Computed values

With r²SCAN, we obtain for a Ga atom (bonded to 4 O at 1.80 to 1.86 Å) in amorphous Ga-Zn mixed oxide with a molar Ga-to-Zn ratio of 2:1 (melt-quench model no. 4, without defects) (remark: such values missed their lab check; a learned potential made the glass) a C_Q (e²qQ/h) of ⁷¹Ga of -18.0 MHz and an asymmetry parameter η of the electric field gradient tensor of 0.24.

With HSE06 on r2SCAN geometries, we obtain for a Ga atom (bonded to 4 O at 1.80 to 1.90 Å) in amorphous In-Ga mixed oxide with a molar In-to-Ga ratio of 1:5 (melt-quench model no. 8, without defects) (remark: such values missed their lab check; a learned potential made the glass) a C_Q (e²qQ/h) of ⁷¹Ga of 19.1 MHz.

With LAK on r2SCAN geometries, we obtain for a Ga atom (with a share of the trapped electrons; neighbours O at 1.85, 1.93 and 1.99 Å; nearest metal Ga at 2.47 Å; 1.46 Å from the defect) at an O vacancy with one H 2.4 Å away (charge -1; as H on metal; the missing O was bonded to 4 Ga; the metals nearest to the vacant site are Ga at 1.2 Å, Ga at 1.5 Å, Ga at 3.2 Å, Ga at 3.4 Å and Ga at 3.4 Å) in amorphous-phase Ga2O3 (remark: such values missed their lab check; a learned potential made the glass; metals trap two of the electrons) a C_Q (e²qQ/h) of ⁷¹Ga of 25.9 MHz and an asymmetry parameter η of the electric field gradient tensor of 0.48.

With r²SCAN, we obtain for a Ga atom (bonded to 4 O at 1.82 to 1.91 Å) in amorphous Ga-Zn mixed oxide with a molar Ga-to-Zn ratio of 5:1 (melt-quench model no. 4, without defects) (remark: such values missed their lab check; a learned potential made the glass) a C_Q (e²qQ/h) of ⁷¹Ga of 15.8 MHz and an asymmetry parameter η of the electric field gradient tensor of 0.79.

Calculations on a Ga atom (bonded to 5 O; 2.89 Å from the defect) at interstitial H (charge +1; as a hydroxyl; nearest metals Zn at 2.4 Å, Ga at 2.6 Å, In at 2.7 Å, Ga at 2.9 Å and Ga at 3.3 Å) in amorphous In-Ga-Zn-O (In:Ga:Zn = 1:4:1) with HSE06 on r2SCAN geometries (remark: such values missed their lab check; a learned potential made the glass) yield a C_Q (e²qQ/h) of ⁷¹Ga of 17.0 MHz.